Computed values

compound, system, theory, remark, "log10 k at 100 °C (high-pressure limit, k in cm³ molecule⁻¹ s⁻¹)", "log10 k at 200 °C (high-pressure limit, k in cm³ molecule⁻¹ s⁻¹)", "log10 k at 300 °C (high-pressure limit, k in cm³ molecule⁻¹ s⁻¹)", "log10 k at 400 °C (high-pressure limit, k in cm³ molecule⁻¹ s⁻¹)"
metathesis reaction MoO2(CH3)Br + Al(CH3)3 → MoO2(CH3)2 + Al(CH3)2Br in the gas phase, -, transition-state theory with Eckart tunneling on ωB97M-V//ωB97X-D3(BJ), "not checked against measurements; a lower saddle may exist; overstated, as the saddle lies below the reactants", -10.3, -11.5, -12.3, -12.8
the gas-phase protolysis Pt(CH3)3Cp + N2H4 → Pt(NH2NH)(CH3)2Cp + CH4, -, transition-state theory with Eckart tunneling on ωB97M-V//ωB97X-D3(BJ), this method missed its lab check on rates, -39.7, -34.7, -31.3, -28.8
metathesis reaction TiI4 + GeH4 → TiHI3 + GeH3I in the gas phase, -, transition-state theory with Eckart tunneling on r2SCAN-D4//ωB97X-D3(BJ), not checked against measurements, -30.6, -26.8, -24.2, -22.4
the gas-phase protolysis SiCl3CH3 + HCl → SiCl4 + CH4, -, transition-state theory with Eckart tunneling on CCSD(T)//ωB97X-D3(BJ), the same calculation in ωB97M-V missed its lab check on rates, -45.4, -38.7, -34.2, -31.1
the gas-phase addition OsO4 + N2H4 → OsO3(NH2NH)(OH), -, transition-state theory with Eckart tunneling on r2SCAN-D4//ωB97X-D3(BJ), "not checked against measurements; part of the path wasn't followed, so the barrier may be higher; may be far slower at low pressure", -23.7, -21.6, -20.2, -19.2
gas-phase protolysis Pt(CH3)3Cp + CH3CH2OH → Pt(CH3CH2O)(CH3)2Cp + CH4, -, transition-state theory with Eckart tunneling on ωB97M-V//ωB97X-D3(BJ), this method missed its lab check on rates, -40.4, -35.2, -31.7, -29.2
gas-phase abstraction Rh(EtCp)(chd) + Br → Rh(cyclo[CH2CHCHCHCHCH])(EtCp) + HBr, "chd: 1,3-cyclohexadiene", transition-state theory with Eckart tunneling on ωB97M-V//ωB97X-D3(BJ), "not checked against measurements; overstated, as the saddle lies below the reactants", -11.4, -11.6, -11.7, -11.7
gas-phase proton-transfer reaction InH2F + H2 → InH3 + HF, -, transition-state theory with Eckart tunneling on PBE0-D3(BJ)//ωB97X-D3(BJ), the same calculation in ωB97M-V missed its lab check on rates, -21.4, -19.4, -18.0, -17.1
gas-phase proton-transfer reaction Ta(OH)Br4 + H2O → Ta(OH)2Br3 + HBr, -, transition-state theory with Eckart tunneling on r2SCAN-D4//ωB97X-D3(BJ), the same calculation in ωB97M-V missed its lab check on rates, -13.3, -13.4, -13.4, -13.4
the gas-phase protolysis GeH3NH2 + NH3 → GeH2(NH2)2 + H2, -, transition-state theory with Eckart tunneling on r2SCAN-D4//ωB97X-D3(BJ), the same calculation in ωB97M-V missed its lab check on rates, -36.4, -31.7, -28.5, -26.2
gas-phase oxidative-addition pathway from Mo(CO)5 + HBr to MoHBr(CO)5, -, transition-state theory with Eckart tunneling on CCSD(T)//ωB97X-D3(BJ), "the same calculation in ωB97M-V missed its lab check on rates; part of the path wasn't followed, so the barrier may be higher; overstated, as the saddle lies below the reactants; may be far slower at low pressure; its basis overbinds saddles with such heavy atoms, so the barrier is probably too low", -9.5, -9.5, -9.6, -9.8
"HfI4 + SiH2Cl2 → Hf(SiHCl2)I3 + HI (silylation, gas phase)", -, transition-state theory with Eckart tunneling on CCSD(T)//ωB97X-D3(BJ), "not checked against measurements; its basis overbinds saddles with such heavy atoms, so the barrier is probably too low", -39.4, -34.0, -30.5, -28.1
gas-phase ligand exchange between Pt(acac)2 and SiH2Cl2 yielding PtH(acac) and SiHCl2OC(CH3)(CHC(CH3)(O)), acac: acetylacetonate, transition-state theory with Eckart tunneling on r2SCAN-D4//ωB97X-D3(BJ), not checked against measurements, -28.9, -25.9, -23.9, -22.5
protolytic cleavage of a ligand from ZrCl4 by (CH3)3CNH2 yielding Zr((CH3)3CNH)Cl3 and HCl in the gas phase, -, transition-state theory with Eckart tunneling on r2SCAN-D4//ωB97X-D3(BJ), the same calculation in ωB97M-V missed its lab check on rates, -22.2, -20.4, -19.3, -18.4
gas-phase ligand exchange MoOCl4 + Al(N(CH3)2)3 → MoO(N(CH3)2)Cl3 + Al(N(CH3)2)2Cl, -, transition-state theory with Eckart tunneling on r2SCAN-D4//ωB97X-D3(BJ) (ωB97X-V for some structures), "not checked against measurements; in ωB97M-V at 300 °C it's limited by collisions, so only an upper bound; overstated, as the saddle lies below the reactants", -9.7, -9.6, -9.6, -9.7
isolated-molecule (gas-phase) reaction Mo(N(CH3)2)4 + N2H4 → Mo(N(CH3)2)3(NH2NH) + HN(CH3)2, -, transition-state theory with Eckart tunneling on r2SCAN-D4//ωB97X-D3(BJ), the same calculation in ωB97M-V missed its lab check on rates, -20.2, -19.1, -18.3, -17.7